First-principles data

| formula | symmetry | method | calculated smallest direct gap [eV] | largest spin moment on one atom [μB] |
|---|---|---|---|---|
| LaYCr$_2$O$_6$ | R3 | PBE0 | 5.213 | 2.834 |